Computed values

| Formula | Case | Method | Remark | Smallest of the three pseudocubic lattice parameters [Å] | Intermediate edge length of the pseudocubic cell [Å] | Long-axis lattice parameter of the pseudocubic cell [Å] |
|---|---|---|---|---|---|---|
| polar orthorhombic (Pca21) Hf0.5Zr0.5O2 with Sr on 6.25% of the cation sites and compensating vacancies on 3.12% of the O sites | clamped to the polar phase's (001) plane at -2% biaxial strain, in its own lowest orientation, one quasi-random Hf15Zr15Sr2O62 cell | LDA | not checked against measurements | 4.902 | 5.115 | 5.245 |
| antipolar orthorhombic (Pbca) HfO2 with Sn on 6.25% of the cation sites | clamped to the polar phase's (001) plane at -2% biaxial strain, in its own lowest orientation, one quasi-random Hf30Sn2O64 cell | GGA-PBEsol | not checked against measurements | 4.917 | 5.129 | 5.222 |
| antipolar orthorhombic Pbca Hf0.5Zr0.5O2 with a barium cation fraction of 3.12% and a compensating oxygen-vacancy concentration of 1.56% of O sites | Zr16Hf15BaO63 SQS supercell, one configuration, matched to the polar phase's (001) plane at 0% biaxial strain, own lowest-energy orientation | LDA | not checked against measurements | 4.999 | 5.036 | 5.217 |
| monoclinic (P21/c) ZrO2 with Al on 12.5% of the cation sites and compensating vacancies on 3.12% of the O sites, with the dopants filling adjacent cation planes in turn, normal to the polar phase's c axis | stress-free, Zr28Al4O62 cell | r²SCAN | not checked against measurements; the monoclinic phase is strongly distorted | 5.111 | 5.154 | 5.349 |